Calculations on gaseous HfO(OH)2 (name: dihydroxooxohafnium) with binary-encounter-Bethe (BEB) theory on Hartree-Fock orbitals with an ωB97M-V threshold (remark: not checked against measurements; Hartree-Fock's electronic state may differ from DFT's) yield a maximum total ionisation cross section by electron impact of 9.41 Å² and an electron energy E_max at peak ionization cross section of 89 eV.
Calculations on the (111̄)/(1̄1̄5)[11̄0] Σ3 asymmetric tilt GB in CsCl-structured RuAl with GGA-PBEsol (remark: not checked against measurements) yield a grain-boundary energy, γ_GB of 1.014 J/m2.
With r2SCAN with a full core hole, we obtain for an O atom (neighbours Ga at 1.87 Å (which has 4 O), Zn at 1.99 Å (4 O), Zn at 2.07 Å (4 O), Zn at 2.15 Å (6 O)) in amorphous InGaZnO4 (cooled at 270 K/ps) (defect-free, quenched sample 4, 1 eV broadening, energy scale calibrated to ZnO's measured peak) (remark: such values missed their lab check; a learned potential made the glass) an oxygen K-edge photoabsorption onset (defined by σ reaching 0.25 Mb) of 532.41 eV, a spectral centroid E_c of the oxygen K-edge absorption in the range 528 to 548 eV of 538.40 eV, an O K-edge XAS peak position (1st of 2 peaks) of 535.3 eV and an O K-edge photoabsorption peak location (no. 2 of 2) of 537.3 eV.
Calculations on S migration along the Σ5 (310)[001] symmetric tilt grain boundary in fcc Ag with r²SCAN (remark: this method missed its lab check) yield a segregation energy from the energetically most favorable site in bulk silver (negative if exothermic) of -0.56 eV.
Calculations on an O atom (bonded to 1 Si at 1.53 Å; 0.0 Å from the defect's centre; 3.6 Å into the amorphous SiO2 from the interface) at an O dangling bond (backed by one Si) (charge -1; 3.6 Å into the amorphous SiO2 from the interface) in a stack of SiO₂ film on the Si(110) substrate in model 2 with PBEsol ΔSCF on HSE06 geometries (remark: atoms' shifts narrowly missed their lab check; one small model of the interface) yield a ΔBE (O 1s, same atom, with defect minus without) of -4.83 eV, an O 1s initial-state shift referenced to the same atom without the defect of -3.89 eV and an O 1s chemical shift due to final-state effects, relative to the same atom in the defect-free system of -0.94 eV.
With HSE06, we obtain for Ge on Al's site in wurtzite AlN (space group P63mc) (charge 0, spin 1/2, about Cs symmetry, nucleus: Al with 4 N at 1.89 to 1.90 Å, 5.2 Å from the atom with the most spin) (remark: this charge is never the stable one; rough, as it's sensitive to the k-mesh; the isotropic part lacks core polarization) a ²⁷Al Fermi contact coupling A_iso of 8.72 MHz and a b(²⁷Al) = (A_∥ − A_iso)/2 of 0.26 MHz.
Calculations on conversion of surface-bound cyclo[C(CHCH₃)CHCHCHCHCH] to cyclo[C(CHCH₂)CHCHCHCHCH] by O adatoms, with OH* as co-product, on Mo(321) with harmonic transition-state theory on rev-vdW-DF2 (remark: this method missed its lab check on barriers) yield a log10 k_fwd (s⁻¹ per site, unit coverages) at 200 °C of 0.0, a log10 k_fwd (s⁻¹ per site, unit coverages) at 300 °C of 2.1, a log10 k_fwd (s⁻¹ per site, unit coverages) at 400 °C of 3.7 and a log10 of the reverse reaction rate per site in s⁻¹ at unit coverages and 300 °C of 4.8.
With HSE06 on r2SCAN+rVV10 geometries, we obtain for antipolar o-ZrO₂ (Pbca) containing 12.5% Y and 6.25% Ce on a cation basis plus compensating V_O on 3.12% of the O sublattice (stress-free, Zr₂₆Y₄Ce₂O₆₂ SQS supercell, one configuration) (remark: not checked against measurements; the antipolar phase is strongly distorted) a calculated E_g (counting any defect levels) of 3.67 eV.
With r2SCAN+rVV10, we obtain for imidazole adsorbed on bare Ru(0001) (0.99 intact molecules per nm²) a surface distortion energy of 0.26 eV, a ΔE_def of the adsorbate of 1.44 eV, an interaction energy (E_int) of the distorted fragments, adsorbate and surface of -3.73 eV and a nonlocal dispersion component of E_ads of -0.59 eV.
Calculations on Co substituting for Mo in 3R-MoS₂ with HSE06 (remark: less sure for a partly filled d or f shell; this method missed its lab check) yield a transition level ε(0/-1) measured from the VBM of 0.38 eV, a transition level ε(0/-1) measured down from the CBM of 0.96 eV, a transition level ε(-1/-2) measured from the VBM of 0.84 eV and a transition level ε(-1/-2) measured down from the CBM of 0.49 eV.
With LAK on r2SCAN geometries, we obtain for an O atom (bonded to 3 Ga; 2.07 Å from the defect) at an O vacancy (charge +2; the missing O was bonded to 1 In and 2 Ga; nearest metals Ga at 1.8 Å, In at 2.3 Å, Ga at 2.7 Å, Ga at 2.8 Å and In at 3.2 Å) in indium gallium oxide (amorphous, 1 In per 1 Ga) (remark: such values missed their lab check; a learned potential made the glass; includes a lasting rearrangement of the glass) a NQCC C_Q for ¹⁷O of 4.85 MHz.
With ωB97M-V//r2SCAN+rVV10, we obtain for the reaction OH* + OctPO3H2 → C8H18O3P* + H2O (OctPO3H2 = octylphosphonic acid) on amorphous Al₂O₃ surface bearing 7.2 OH groups per nm² (A = 2.22 nm² per cell) (remark: not checked against measurements; one patch of a glass that a learned potential made; the path is probably at a poor site; the slab has a lower form) a reaction energy from the separated reactants to the separated products, with the surface annealed of -1.54 eV.
Calculations on the etch step (*Ge)3GeH + H2O(g) + H2O(g) → (*Ge)3Ge(OH) + H2(g) + H2O(g) (H2O replacing H, with a second H2O as the proton's relay) on Ge(111) with a monolayer of H (one on each outermost Ge atom) (simulation cell of 1.25 nm²) with r2SCAN+rVV10 yield a change in the slab's outward dipole per simulation cell on going from the unreacted surface to the saddle point of 0.06 e Å, a charge q on the reacting Ge at the TS geometry by Hirshfeld partitioning of 0.16 e and a shift in the out-of-plane dipole per cell relative to the pre-step surface (positive toward vacuum, after reaction and loss of any volatile product) of -0.05 e Å.
Calculations on an O atom (bonded to 1 In and 3 Zn at 1.94 to 2.25 Å) in amorphous indium gallium zinc oxide with an atomic ratio of In:Ga:Zn = 1:1:2 (quenched, defect-free, sample ID 1) with r²SCAN (remark: such values missed their lab check; a learned potential made the glass) yield a NQCC C_Q for ¹⁷O of 0.95 MHz and a quadrupolar asymmetry of 0.83.
Calculations on the reaction OH* + AcOH → OAc* + H2O (AcOH = acetic acid) on methylated amorphous SiO2 (a model of SiOCH), with 2.8 Si-CH3 and 1.4 OH per nm² (1.45 nm² cell, gas at 10 Pa) with transition-state theory on HSE06-D3(BJ)//r2SCAN+rVV10 (remark: not checked against measurements; a lower, reacted state exists; one patch of a glass that a learned potential made; the slab may have a lower form) yield an Arrhenius activation energy for desorption of the gaseous product at 250 °C of 0.27 eV and a log10 of the desorption rate constant of the gaseous product in s⁻¹ at 250 °C of 12.5.
With r²SCAN, we obtain for an O atom (bonded to 1 In and 2 Ga; 3.28 Å from the defect) at interstitial H (charge -1; as H on metal; nearest metals Ga at 1.6 Å, Ga at 2.5 Å, In at 2.7 Å, Ga at 2.9 Å and Ga at 3.4 Å) in amorphous indium gallium zinc oxide with an atomic ratio of In:Ga:Zn = 1:4:1 (remark: not checked against measurements; a learned potential made the glass; usually not the lowest form at this charge; without the cell's charged background, about 0.2 eV higher per unit of positive charge; with the core hole its sign may differ) an initial-state contribution to the O 1s binding energy shift from the average over O atoms in the defect-free film of -0.02 eV and a change in the atom's initial-state O 1s binding energy on introducing the defect of 0.07 eV.
Calculations on amorphous indium gallium oxide (In:Ga = 2:1) with self-trapped holes forming a peroxide defect of charge +2 (in a few-Å radius around a VBM O site, initial first shell: 4 In at 2.14, 2.19, 2.20, 2.27 Å) with HSE06 (relaxed in HSE06) (remark: a learned potential made the glass; not checked against measurements, and a related check on crystals missed; one site in one model) yield an effective electron correlation energy (U) of -0.77 eV.
With r²SCAN, we obtain for an In atom (bonded to 5 O; 3.09 Å from the defect) at an O vacancy holding one H (charge +1; as H on metal; the missing O was bonded to 1 In and 3 Zn; nearest metals Zn at 1.9 Å, Zn at 2.0 Å, Zn at 2.1 Å, Zn at 2.7 Å and In at 3.0 Å) in indium zinc oxide (amorphous, 1 In per 1 Zn) (remark: not checked against measurements; a learned potential made the glass; includes a lasting rearrangement of the glass; without the cell's charged background, about 0.2 eV higher per unit of positive charge; with the core hole its sign may differ) an initial-state contribution to the In 1s binding energy shift from the average over In atoms in the defect-free film of -0.13 eV and a change in the atom's initial-state In 1s binding energy on introducing the defect of -0.18 eV.
Calculations on an isolated system of one neutral strontium atom and one neutral rhodium atom (zero of energy at infinitely separated atoms, lowest electronic state obtained) with scalar-relativistic PBE0 (remark: not checked against measurements) yield an interaction potential at an internuclear distance of 2.2 Å of -1.618 eV.
Calculations on a Zn atom (bonded to 4 O; 3.57 Å from the defect) at an O vacancy holding one H (charge -1; as H on metal; the missing O was bonded to 3 In; nearest metals In at 2.1 Å, In at 2.1 Å, In at 2.2 Å, Ga at 3.3 Å and In at 3.3 Å) in amorphous indium gallium zinc oxide with an atomic ratio of In:Ga:Zn = 2:1:2 with LAK on r2SCAN geometries (remark: such values missed their lab check; a learned potential made the glass; metals trap two of the electrons, and in HSE06 such forms are almost never as stable as charge +1) yield a ⁶⁷Zn NMR quadrupolar coupling parameter C_Q of 15.5 MHz.
With harmonic transition-state theory on RPBE//rev-vdW-DF2, we obtain for the elementary step cyclo[CCCH₂CH₂CHCHCH₂CH]* → cyclo[CCCH₂CHCHCHCH₂CH]* + H* on the Rh(211) surface a lg(k_fwd/s⁻¹) at 200 °C of 6.3, a lg(k_fwd/s⁻¹) at 300 °C of 7.4, a lg(k_fwd/s⁻¹) at 400 °C of 8.3 and a log10 of the reverse reaction rate per site in s⁻¹ at unit coverages and 300 °C of 6.2.
Calculations on an O atom (bonded to 2 In and 2 Zn; 2.59 Å from the defect) at interstitial H (charge -1; as H on metal; nearest metals In at 1.8 Å, In at 2.1 Å, Zn at 2.3 Å, In at 3.2 Å and In at 3.3 Å) in amorphous indium gallium zinc oxide with an atomic ratio of In:Ga:Zn = 5:1:3 with LAK on r2SCAN geometries (remark: such values missed their lab check; a learned potential made the glass; usually not the lowest form at this charge; includes a lasting rearrangement of the glass; the sign means little, as η is near 1) yield a NQCC C_Q for ¹⁷O of 1.14 MHz.
With scalar-relativistic r2SCAN, we obtain for an isolated system of one neutral indium atom and one neutral mercury atom (lowest-energy electronic solution found, classical scattering integral over the repulsive part of the pair potential, energy as E_CM) (remark: not checked against measurements) a momentum-transport cross section for collisions at 100 eV of 5.86 Å², a momentum-transport cross section for collisions at 300 eV of 3.85 Å², a momentum-transport cross section for collisions at 1000 eV of 2.21 Å² and a momentum-transport cross section for collisions at 3000 eV of 1.24 Å².
With r²SCAN, we obtain for Mg/Ti co-substituted wurtzite AlN with cation-site fractions of 12.5% Mg and 12.5% Ti (stress-free, one Al₃₆Mg₆Ti₆N₄₈ SQS, most favourable unconstrained ferroelectric reversal path identified in a cell of 48 f.u.) (remark: not checked against measurements) a ferroelectric switching energy barrier of 67.8 meV per formula unit.